DFT results

According to r²SCAN, Sc2Mn12GaGe11 (P-6m2) has a rigidity modulus of 97 GPa and a Young's modulus (Y) of 234 GPa.

At the r²SCAN level, C2SiV5 (I4/mcm, #140) shows a rigidity modulus of 184 GPa and a Young's modulus (Y) of 446 GPa.

At the r2SCAN+rVV10 level, CaLiO9P3 (P-1, #2) shows a rigidity modulus of 35 GPa and a Young's modulus (Y) of 87 GPa.

At the r²SCAN level, CrF6Rb2 (I4/mmm, #139) shows a rigidity modulus of 9 GPa and a Young's modulus (Y) of 24 GPa.

At the r²SCAN level, Fe3N8Sr8 (C2/m, #12) shows a rigidity modulus of 36 GPa and a Young's modulus (Y) of 92 GPa.

At the r²SCAN level, Au2La4O (I4/mmm, #139) shows a rigidity modulus of 22 GPa and a Young's modulus (Y) of 60 GPa.

According to r2SCAN+rVV10, H2KO2Rb (P2_1, #4) has a rigidity modulus of 15 GPa and a Young's modulus (Y) of 38 GPa.

According to r²SCAN, GaO3Si (P-31m, #162) has a rigidity modulus of 80 GPa and a Young's modulus (Y) of 205 GPa.